Q: What does r²SCAN+rVV10 give for Ba2SnSbTe5 (Cmc21)?
A: The formation energy per atom is -1.02 eV atom⁻¹.

Q: What does r2SCAN give for Zr₂RhAu (P4/mmm)?
A: The formation energy per atom is -0.64 eV atom⁻¹.

Task: estimate the r²SCAN+rVV10 result for CsRbTe₅ (Cm).
Answer: formation energy per atom -0.66 eV atom⁻¹

Task: estimate the r²SCAN+rVV10 result for CaLa₃Te₄ (Cmmm).
Answer: formation energy per atom -1.84 eV atom⁻¹

Task: estimate the r2SCAN result for Hf₂Mn₃Al (P6₃/mmc).
Answer: formation energy per atom -0.29 eV atom⁻¹

Task: estimate the r²SCAN+rVV10 result for CeOAt (P4/nmm).
Answer: formation energy per atom -2.86 eV atom⁻¹

Q: What does r2SCAN give for BaPt2Cu (R-3m)?
A: The formation energy per atom is -0.56 eV atom⁻¹.

Q: What does r2SCAN give for AgAl5 (P-3m1)?
A: The formation energy per atom is 0.00 eV atom⁻¹.